When the zinc–vacancy pair moving on the boron sublattice in BN [F-43m] (path: the lowest for long-range travel, charge -4) is calculated with PBEsol (remark: the pair may not be bound; not checked against measurements), the lowest principal component of the activation elastic dipole tensor, transition state minus the orientation average of the ground state (positive if the crystal expands) is -8.3 eV, the middle principal value of the elastic dipole difference between the transition state and the orientational average of the ground state, positive for expansion is -2.5 eV and the largest principal value of the saddle-point elastic dipole tensor relative to the orientationally averaged ground-state dipole tensor (positive for lattice expansion) is 14.4 eV. When interstitial Al (Alᵢ) diffusion in zircon-type ZrSiO₄ (path: the lowest for long-range travel along one line, charge +3) is calculated with r2SCAN (remark: not checked against measurements), the lowest principal component of the activation elastic dipole tensor, transition state minus the orientation average of the ground state (positive if the crystal expands) is 1.3 eV, the middle principal value of the elastic dipole difference between the transition state and the orientational average of the ground state, positive for expansion is 4.1 eV and the largest principal value of the saddle-point elastic dipole tensor relative to the orientationally averaged ground-state dipole tensor (positive for lattice expansion) is 4.5 eV. When Cr migration by the vacancy mechanism in Ag [Fm-3m] (path: the lowest for long-range travel, on Ag's site, paired with a vacancy of Ag) is calculated with RPBE (remark: a rival form or path lies close; the same calculation in PBEsol missed its lab check), the lowest principal component of the activation elastic dipole tensor, transition state minus the orientation average of the ground state (positive if the crystal expands) is -0.6 eV, the middle principal value of the elastic dipole difference between the transition state and the orientational average of the ground state, positive for expansion is 0.6 eV and the largest principal value of the saddle-point elastic dipole tensor relative to the orientationally averaged ground-state dipole tensor (positive for lattice expansion) is 4.5 eV. When interstitial In (Inᵢ) diffusion in alpha-quartz germania [P3₁21, #152] (path: the lowest for long-range travel along one line, charge +3) is calculated with PBEsol (remark: a rival form or path lies close; an unconfirmed saddle; not checked against measurements), the lowest principal component of the activation elastic dipole tensor, transition state minus the orientation average of the ground state (positive if the crystal expands) is -4.7 eV, the middle principal value of the elastic dipole difference between the transition state and the orientational average of the ground state, positive for expansion is -1.7 eV and the largest principal value of the saddle-point elastic dipole tensor relative to the orientationally averaged ground-state dipole tensor (positive for lattice expansion) is 4.7 eV. When interstitial Li (Liᵢ) diffusion in α-beryllia (path: the lowest for long-range travel within one plane, charge +1) is calculated with HSE06 (remark: not checked against measurements), the lowest principal component of the activation elastic dipole tensor, transition state minus the orientation average of the ground state (positive if the crystal expands) is 0.4 eV, the middle principal value of the elastic dipole difference between the transition state and the orientational average of the ground state, positive for expansion is 0.4 eV and the largest principal value of the saddle-point elastic dipole tensor relative to the orientationally averaged ground-state dipole tensor (positive for lattice expansion) is 15.3 eV. We ran HSE06 on interstitial Cl (Clᵢ) diffusion in zinc-blende gallium(III) arsenide [F4̄3m, #216] (path: the lowest for long-range travel, charge -1) (remark: the same calculation in r2SCAN missed its lab check) and found that its lowest principal component of the activation elastic dipole tensor, transition state minus the orientation average of the ground state (positive if the crystal expands) is -4.7 eV, its middle principal value of the elastic dipole difference between the transition state and the orientational average of the ground state, positive for expansion is -1.1 eV and its largest principal value of the saddle-point elastic dipole tensor relative to the orientationally averaged ground-state dipole tensor (positive for lattice expansion) is 9.6 eV. We ran r2SCAN on Br migration by the interstitial mechanism in zinc-blende GaP [F-43m] (path: the lowest for long-range travel, charge +1) (remark: not checked against measurements) and found that its lowest principal component of the activation elastic dipole tensor, transition state minus the orientation average of the ground state (positive if the crystal expands) is -1.8 eV, its middle principal value of the elastic dipole difference between the transition state and the orientational average of the ground state, positive for expansion is 0.4 eV and its largest principal value of the saddle-point elastic dipole tensor relative to the orientationally averaged ground-state dipole tensor (positive for lattice expansion) is 8.3 eV. When interstitial vanadium diffusion in hafnon (hafnium orthosilicate) (path: the lowest for long-range travel along one line, charge +2) is calculated with HSE06 (remark: the supercell may bias an open shell's anisotropy; not checked against measurements), the lowest principal component of the activation elastic dipole tensor, transition state minus the orientation average of the ground state (positive if the crystal expands) is -3.9 eV, the middle principal value of the elastic dipole difference between the transition state and the orientational average of the ground state, positive for expansion is 3.1 eV and the largest principal value of the saddle-point elastic dipole tensor relative to the orientationally averaged ground-state dipole tensor (positive for lattice expansion) is 9.0 eV. When interstitial F (Fᵢ) diffusion in cubic zinc telluride (path: the lowest for long-range travel, charge -1) is calculated with PBEsol (remark: not checked against measurements), the lowest principal component of the activation elastic dipole tensor, transition state minus the orientation average of the ground state (positive if the crystal expands) is -3.0 eV, the middle principal value of the elastic dipole difference between the transition state and the orientational average of the ground state, positive for expansion is -2.8 eV and the largest principal value of the saddle-point elastic dipole tensor relative to the orientationally averaged ground-state dipole tensor (positive for lattice expansion) is 5.0 eV. When interstitial Zr (Zrᵢ) diffusion in rutile stannic oxide [P4₂/mnm, #136] (path: the lowest for long-range travel along one line, charge +4) is calculated with PBEsol (remark: not checked against measurements), the lowest principal component of the activation elastic dipole tensor, transition state minus the orientation average of the ground state (positive if the crystal expands) is -7.4 eV, the middle principal value of the elastic dipole difference between the transition state and the orientational average of the ground state, positive for expansion is 3.8 eV and the largest principal value of the saddle-point elastic dipole tensor relative to the orientationally averaged ground-state dipole tensor (positive for lattice expansion) is 3.8 eV. When interstitial C (Cᵢ) diffusion in sapphire (aluminum oxide) (path: the lowest for long-range travel, charge +4) is calculated with PBEsol (remark: depends on the cell's size; a rival form or path lies close; not checked against measurements), the lowest principal component of the activation elastic dipole tensor, transition state minus the orientation average of the ground state (positive if the crystal expands) is -6.6 eV, the middle principal value of the elastic dipole difference between the transition state and the orientational average of the ground state, positive for expansion is 5.7 eV and the largest principal value of the saddle-point elastic dipole tensor relative to the orientationally averaged ground-state dipole tensor (positive for lattice expansion) is 20.6 eV. We ran HSE06 on interstitial Si (Siᵢ) diffusion in rhombohedral LAO [R3̄c, #167] (path: the lowest for long-range travel, charge 0) (remark: rough, as the host's stress is far from linear; depends on the cell's size; a rival form or path lies close; not checked against measurements) and found that its lowest principal component of the activation elastic dipole tensor, transition state minus the orientation average of the ground state (positive if the crystal expands) is 1.1 eV, its middle principal value of the elastic dipole difference between the transition state and the orientational average of the ground state, positive for expansion is 10.5 eV and its largest principal value of the saddle-point elastic dipole tensor relative to the orientationally averaged ground-state dipole tensor (positive for lattice expansion) is 39.1 eV.